[r²SCAN] InGaZnO4 (amorphous), Ga atom (bonded to 4 O; 3.01 Å from the defect) at an O vacancy (charge +2; the missing O was bonded to 2 In and 2 Zn; nearest metals Zn at 2.2 Å, In at 2.4 Å, In at 2.4 Å, Ga at 3.0 Å and Zn at 3.5 Å) (remark: not checked against measurements; a learned potential made the glass; includes a lasting rearrangement of the glass; without the cell's charged background, about 0.2 eV higher per unit of positive charge; with the core hole its sign may differ): Ga 1s BE shift (initial state only) vs. mean Ga BE of the defect-free film = 0.39 eV, Ga 1s binding energy shift without final-state effects, relative to the same atom in the absence of the defect = 0.20 eV
[r²SCAN] amorphous In-Ga-O with In:Ga = 3:1, Ga atom (bonded to 5 O; 2.61 Å from the defect) at interstitial H (charge -1; as H on metal; nearest metals Ga at 1.7 Å, In at 1.7 Å, Ga at 2.6 Å, In at 2.9 Å and In at 3.4 Å) (remark: not checked against measurements; a learned potential made the glass; usually not the lowest form at this charge; includes a lasting rearrangement of the glass; without the cell's charged background, about 0.2 eV higher per unit of positive charge; with the core hole its sign may differ): Ga 1s BE shift (initial state only) vs. mean Ga BE of the defect-free film = -0.11 eV, Ga 1s binding energy shift without final-state effects, relative to the same atom in the absence of the defect = -0.14 eV
[r²SCAN] a-InGaZnO (In:Ga:Zn = 1:3:2), Ga atom (bonded to 4 O; 3.38 Å from the defect) at interstitial H (charge +1; as a hydroxyl; nearest metals Ga at 2.4 Å, Zn at 2.5 Å, Ga at 2.9 Å, In at 3.0 Å and In at 3.0 Å) (remark: not checked against measurements; a learned potential made the glass; without the cell's charged background, about 0.2 eV higher per unit of positive charge; with the core hole its sign may differ): Ga 1s BE shift (initial state only) vs. mean Ga BE of the defect-free film = 0.38 eV, Ga 1s binding energy shift without final-state effects, relative to the same atom in the absence of the defect = 0.11 eV
[r²SCAN] a-InGaZnO (In:Ga:Zn = 5:1:6), Ga atom (bonded to 4 O; 3.32 Å from the defect) at interstitial H (charge +1; as a hydroxyl; nearest metals Zn at 2.6 Å, Zn at 2.6 Å, In at 2.6 Å, Zn at 2.8 Å and Zn at 2.8 Å) (remark: not checked against measurements; a learned potential made the glass; includes a lasting rearrangement of the glass; without the cell's charged background, about 0.2 eV higher per unit of positive charge; with the core hole its sign may differ): Ga 1s BE shift (initial state only) vs. mean Ga BE of the defect-free film = 0.37 eV, Ga 1s binding energy shift without final-state effects, relative to the same atom in the absence of the defect = 0.04 eV
[r²SCAN] a-InGaZnO (In:Ga:Zn = 1:1:4), Ga atom (bonded to 4 O; 3.98 Å from the defect) at an O vacancy (charge +2; the missing O was bonded to 1 In, 1 Ga and 1 Zn; nearest metals In at 2.3 Å, Zn at 2.5 Å, Ga at 2.7 Å, In at 3.4 Å and In at 3.5 Å) (remark: not checked against measurements; a learned potential made the glass; without the cell's charged background, about 0.2 eV higher per unit of positive charge; with the core hole its sign may differ): Ga 1s BE shift (initial state only) vs. mean Ga BE of the defect-free film = 0.42 eV, Ga 1s binding energy shift without final-state effects, relative to the same atom in the absence of the defect = 0.00 eV
[r²SCAN] amorphous Ga-Zn oxide (Ga:Zn = 5:1), Ga atom (bonded to 5 O; 3.13 Å from the defect) at an O vacancy (charge +2; the missing O was bonded to 3 Ga and 1 Zn; nearest metals Ga at 2.1 Å, Ga at 2.3 Å, Ga at 2.8 Å, Zn at 2.9 Å and Ga at 3.1 Å) (remark: not checked against measurements; a learned potential made the glass; includes a lasting rearrangement of the glass; without the cell's charged background, about 0.2 eV higher per unit of positive charge; with the core hole its sign may differ): Ga 1s BE shift (initial state only) vs. mean Ga BE of the defect-free film = 0.78 eV, Ga 1s binding energy shift without final-state effects, relative to the same atom in the absence of the defect = 0.29 eV
[r²SCAN] Ga2O3 (amorphous), Ga atom (bonded to 5 O; 2.85 Å from the defect) at interstitial H (charge +1; as a hydroxyl; nearest metals Ga at 2.2 Å, Ga at 2.3 Å, Ga at 2.6 Å, Ga at 2.9 Å and Ga at 2.9 Å) (remark: not checked against measurements; a learned potential made the glass; includes a lasting rearrangement of the glass; without the cell's charged background, about 0.2 eV higher per unit of positive charge; with the core hole its sign may differ): Ga 1s BE shift (initial state only) vs. mean Ga BE of the defect-free film = -0.17 eV, Ga 1s binding energy shift without final-state effects, relative to the same atom in the absence of the defect = 0.02 eV
[r²SCAN] a-InGaZnO (In:Ga:Zn = 3:1:2), Ga atom (with a share of the trapped electrons; neighbours O at 1.88, 1.89 and 1.94 Å; nearest metal Zn at 2.75 Å; 1.46 Å from the defect) at an O vacancy (charge 0; the missing O was bonded to 2 In, 1 Ga and 1 Zn; nearest metals Ga at 1.5 Å, In at 1.9 Å, Zn at 2.0 Å, In at 2.6 Å and Ga at 3.0 Å) (remark: not checked against measurements; a learned potential made the glass; with the core hole its sign may differ): Ga 1s BE shift (initial state only) vs. mean Ga BE of the defect-free film = 0.30 eV, Ga 1s binding energy shift without final-state effects, relative to the same atom in the absence of the defect = 0.38 eV